Task: estimate the PBEsol result for the point defect Mn<sub>Ta</sub> in TaNb<sub>2</sub>Al (P4/mmm) (1-in-8 replacement).
Answer: energy of substitution 0.88 eV

Q: What does r2SCAN give for the point defect Au<sub>Hg</sub> in HgS (P4<sub>2</sub>/mnm) (1-in-16 replacement)?
A: The energy of substitution is 1.34 eV.

Q: What does LDA give for the point defect Au<sub>Co</sub> (site 1 of 4) in Co<sub>4</sub>Si<sub>5</sub> (P2<sub>1</sub>/m) (1-in-16 replacement) (remark: doubtful: it includes the strain energy of another functional's geometry)?
A: The energy of substitution is 1.70 eV.

Task: estimate the PET-OMAD-S (machine-learned potential) result for the point defect Na<sub>Si</sub> in Mn5Si3-type Y<sub>5</sub>Si<sub>3</sub> (1-in-12 replacement).
Answer: energy of substitution 3.62 eV

Task: estimate the r2SCAN+rVV10 result for the point defect Zn<sub>Cr</sub> in Na<sub>3</sub>CrH<sub>6</sub> (R-3) (1-in-7 replacement).
Answer: energy of substitution 2.85 eV

Task: estimate the r2SCAN+D3(BJ)-ATM+SOC result for the point defect Sn<sub>Ga</sub> in ZnGaAsS (R3m) (1-in-13 replacement) (remark: doubtful: it includes the strain energy of another functional's geometry).
Answer: energy of substitution 2.04 eV

Q: What does MACE-MPA-0 (machine-learned potential) give for the point defect Ge<sub>Al</sub> in Nb<sub>6</sub>PtAl (Pm-3) (1-in-4 replacement)?
A: The energy of substitution is -0.10 eV.

Q: What does SCAN+rVV10 give for the point defect Zn<sub>Cd</sub> in FrCdCl<sub>3</sub> (Pm-3m) (1-in-8 replacement) (remark: doubtful: it includes the strain energy of another functional's geometry)?
A: The energy of substitution is 0.34 eV.

Q: What does LDA give for the point defect Ni<sub>Pt</sub> (next to 6 Te) in Pt<sub>2</sub>Te<sub>3</sub> (R-3m) (1-in-16 replacement) (remark: doubtful: it includes the strain energy of another functional's geometry)?
A: The energy of substitution is 0.64 eV.

Task: estimate the r2SCAN+rVV10 result for the point defect Ge<sub>Al</sub> (next to 3 P and 1 Sb) in Al<sub>5</sub>PAsSb<sub>3</sub> (R3m) (1-in-20 replacement).
Answer: energy of substitution 1.68 eV

Task: estimate the SevenNet-0 (machine-learned potential) result for the point defect Lu<sub>Sc</sub> (4-fold site) in Sc<sub>2</sub>CrC<sub>2</sub> (C2/m) (1-in-12 replacement).
Answer: energy of substitution 0.36 eV

Q: What does MACE-MPA-0 (machine-learned potential) give for the point defect Nb<sub>Hf</sub> in Hf<sub>4</sub>RuRh<sub>3</sub> (I4/mmm) (1-in-16 replacement)?
A: The energy of substitution is 1.36 eV.

Task: estimate the SevenNet-l3i5 (machine-learned potential) result for the point defect Rh<sub>Nb</sub> in β-Nb<sub>2</sub>C (1-in-18 replacement).
Answer: energy of substitution 1.19 eV

Q: What does r2SCAN+D3(BJ)-ATM give for the point defect Ge<sub>As</sub> in Sr<sub>2</sub>As (I4/mmm) (1-in-10 replacement) (remark: doubtful: it includes the strain energy of another functional's geometry)?
A: The energy of substitution is 1.19 eV.

Task: estimate the HSE06 result for the point defect Ba<sub>Sr</sub> in SrLa<sub>2</sub>Ag (P4mm) (1-in-8 replacement).
Answer: energy of substitution 0.06 eV

Task: estimate the MACE-MPA-0 (machine-learned potential) result for the point defect Te<sub>Se</sub> (site 1 of 3) in Zn<sub>7</sub>S<sub>4</sub>Se<sub>3</sub> (R3m) (1-in-9 replacement).
Answer: energy of substitution 0.81 eV

Q: What does LDA give for the point defect Ca<sub>Na</sub> in Rb<sub>2</sub>Na<sub>2</sub>ThO<sub>4</sub> (C2/m) (1-in-6 replacement) (remark: doubtful: it includes the strain energy of another functional's geometry)?
A: The energy of substitution is -1.46 eV.

Task: estimate the LDA result for the point defect Ag<sub>Au</sub> (next to 2 Au and 10 Cu) in Au<sub>3</sub>Cu<sub>13</sub> (Amm2) (1-in-6 replacement) (remark: doubtful: it includes the strain energy of another functional's geometry).
Answer: energy of substitution 0.31 eV

Q: What does r2SCAN give for the point defect Cu<sub>Mg</sub> in MgAg<sub>2</sub>TeSe<sub>4</sub> (Imma) (1-in-4 replacement)?
A: The energy of substitution is 2.91 eV.

Q: What does r2SCAN+rVV10 give for Se substituting for O (site 6 of 6) in Ca2LaNbO6 (Pc) (1 in 24)?
A: The energy of substitution is 4.13 eV.

Q: What does revTPSS give for the point defect Al<sub>Si</sub> in K<sub>2</sub>SiP<sub>2</sub> (Ibam) (1-in-6 replacement) (remark: doubtful: it includes the strain energy of another functional's geometry)?
A: The energy of substitution is 0.30 eV.

Task: estimate the HSE06 result for Pt substituting for Ir in Hf3Ir2CuAl3 (P31m) (1 in 6) (remark: doubtful: it includes the strain energy of another functional's geometry).
Answer: energy of substitution -0.15 eV

Task: estimate the PET-OMat-S (machine-learned potential) result for Au substituting for Zn in Rh4NiZnIn2 (P4/mmm) (1 in 4).
Answer: energy of substitution 1.22 eV

Task: estimate the r2SCAN+SOC result for the point defect Hg<sub>Al</sub> in NiCu<sub>5</sub>Al<sub>2</sub> (Fddd) (1-in-8 replacement) (remark: doubtful: it includes the strain energy of another functional's geometry).
Answer: energy of substitution 1.57 eV

Q: What does LDA give for Pb substituting for Sb (site 1 of 2) in Ca8Sb5Te (I-4) (1 in 10) (remark: doubtful: it includes the strain energy of another functional's geometry)?
A: The energy of substitution is 1.50 eV.

Q: What does LDA give for Cu substituting for Ni in NiAl7 (Fm-3m) (1 in 4)?
A: The energy of substitution is 0.50 eV.

Task: estimate the r2SCAN+D3(BJ)-ATM result for the point defect Mo<sub>Au</sub> in fluorite-type AuIn<sub>2</sub> (1-in-8 replacement) (remark: doubtful).
Answer: energy of substitution 2.50 eV

Q: What does r2SCAN+SOC give for the point defect Hf<sub>Zr</sub> (site 1 of 2) in Zr<sub>3</sub>Ir<sub>2</sub>NiZnAl<sub>2</sub> (Cm) (1-in-9 replacement) (remark: doubtful: it includes the strain energy of another functional's geometry)?
A: The energy of substitution is 0.01 eV.

Task: estimate the HSE06 result for the point defect Au<sub>Ni</sub> in CoNi<sub>2</sub>Ga<sub>6</sub> (P-3m1) (1-in-8 replacement) (remark: doubtful: it includes the strain energy of another functional's geometry).
Answer: energy of substitution 0.44 eV

Q: What does r2SCAN give for the point defect F<sub>O</sub> (site 1 of 3) in double perovskite Ca<sub>2</sub>AlTaO<sub>6</sub> (1-in-24 replacement)?
A: The energy of substitution is 1.49 eV.

Task: estimate the MACE-MPA-0 (machine-learned potential) result for the point defect Ag<sub>Cu</sub> in ZrCuGeAs (P4/nmm) (1-in-8 replacement).
Answer: energy of substitution 0.57 eV

Q: What does MACE-MPA-0 (machine-learned potential) give for the point defect Mn<sub>Cr</sub> in Mo<sub>3</sub>Cr (Pm-3n) (1-in-8 replacement)?
A: The energy of substitution is -0.44 eV.